DFT results

tetragonal yttrium ruthenium silicide (YRuSi) in P4/nmm by r2SCAN+rVV10 => formation energy from the elements -0.90 eV atom⁻¹
orthorhombic gallium aluminum phosphide (Ga₅AlP₆) in C222 by vdW-DF3-opt1 (remark: doubtful: it includes the strain energy of another functional's geometry) => formation energy from the elements -0.44 eV atom⁻¹
tetragonal Ca₃AsIBr₂ in P4/mmm by MS2 => formation energy from the elements -1.81 eV atom⁻¹
orthorhombic ordered Ba₀.₂₅Sr₀.₇₅CaSb in Amm2 by PBEsol => formation energy from the elements -0.96 eV atom⁻¹
YBO2S in Cmc21 by HSE06 => formation energy from the elements -2.72 eV atom⁻¹
monoclinic rubidium palladium cadmium chloride (Rb₂PdCd₂Cl₈) in C2/m by optB86b-vdW (remark: doubtful: it includes the strain energy of another functional's geometry) => formation energy from the elements -1.40 eV atom⁻¹
orthorhombic TeSe₃O₈ in Ama2 by r2SCAN+D3(BJ) => formation energy from the elements -0.81 eV atom⁻¹
monoclinic ordered Mo₀.₃₇₅W₀.₆₂₅ in C2 by HSE06 (remark: doubtful: it includes the strain energy of another functional's geometry) => formation energy from the elements 0.00 eV atom⁻¹
rhombohedral cesium copper antimonide (Cs₅CuSb₂) in R3̄m by PBEsol => formation energy from the elements -0.36 eV atom⁻¹
monoclinic rubidium potassium indium chloride (RbK₂InCl₄) in P2/m by r2SCAN => formation energy from the elements -1.90 eV atom⁻¹
monoclinic Au₂HgSiS₃Se in Cm by SevenNet-0 (machine-learned potential) (remark: doubtful: it relaxed to a cell whose proportions differ from the given one's by over 8%) => formation energy from the elements -0.25 eV atom⁻¹
tetragonal lanthanum copper nitride (La₃CuN) in P4/mmm by WC => formation energy from the elements -0.64 eV atom⁻¹
orthorhombic magnesium zirconium titanium oxide (MgZrTiO₅) in Cmc2₁ by HSE06 => formation energy from the elements -3.25 eV atom⁻¹
hexagonal Au-Ag-Al compound Au₃Ag₃Al₂ in P6̄2m by r2SCAN => formation energy from the elements -0.23 eV atom⁻¹
orthorhombic RbMg₃ZnPAs₂ in Pmm2 by HSE06 => formation energy from the elements -0.67 eV atom⁻¹
tetragonal K₂Ca₂SbBi in P4mm by HSE06 => formation energy from the elements -0.86 eV atom⁻¹
monoclinic Zn-Ag-Al compound Zn₃Ag₅Al₄ in Cm by PBEsol => formation energy from the elements -0.08 eV atom⁻¹
trigonal Ag-Cu-Al compound Ag₃CuAl₂ in P3m1 by PET-OMAD-S (machine-learned potential) => formation energy from the elements 0.03 eV atom⁻¹
orthorhombic lithium bismuth telluride (Li₃BiTe₄) in Cmmm by r2SCAN => formation energy from the elements -0.60 eV atom⁻¹
hexagonal Ta-Nb compound Ta₄Nb₃ in P6/mmm by TPSS (remark: doubtful: it includes the strain energy of another functional's geometry) => formation energy from the elements 0.16 eV atom⁻¹
TaNbMo2C2 in P3m1 by r2SCAN-L (remark: doubtful: it includes the strain energy of another functional's geometry) => formation energy from the elements -0.39 eV atom⁻¹
LaYCuGe in Amm2 by optB86b-vdW => formation energy from the elements -0.56 eV atom⁻¹
triclinic ordered Ga₀.₂Sc₀.₂Al₀.₆N in P1 by LDA (remark: doubtful: it includes the strain energy of another functional's geometry) => formation energy from the elements -1.53 eV atom⁻¹
Ba4CuPdO6 in C2/m by r2SCAN+rVV10 => formation energy from the elements -2.25 eV atom⁻¹
tetragonal Ba-Mg-Ag-In compound BaMgAg₂In in I4̄m2 by r2SCAN => formation energy from the elements -0.30 eV atom⁻¹
orthorhombic lanthanum zirconium carbide (LaZrC) in Pmmn by HSE06 (remark: doubtful: it includes the strain energy of another functional's geometry) => formation energy from the elements -0.50 eV atom⁻¹
trigonal cadmium mercury zinc selenide (Cd₃HgZn₂Se₆) in P3m1 by optB88-vdW => formation energy from the elements -0.56 eV atom⁻¹
tetragonal Ti-Mo-Al compound Ti₄MoAl₃ in I4/mmm by OFR2 => formation energy from the elements -0.37 eV atom⁻¹
orthorhombic LiH₂I in Pmmn by r2SCAN (remark: doubtful: it includes the strain energy of another functional's geometry) => formation energy from the elements -0.72 eV atom⁻¹
monoclinic TaGaSeCl₄ in C2 by PBEsol => formation energy from the elements -1.02 eV atom⁻¹
trigonal Cd₅SnS₄Se₂ in P3̄m1 by AM05 (remark: doubtful: it includes the strain energy of another functional's geometry) => formation energy from the elements -0.50 eV atom⁻¹
Zr4RhCu in Cmmm by optB86b-vdW (remark: doubtful: it includes the strain energy of another functional's geometry) => formation energy from the elements -0.36 eV atom⁻¹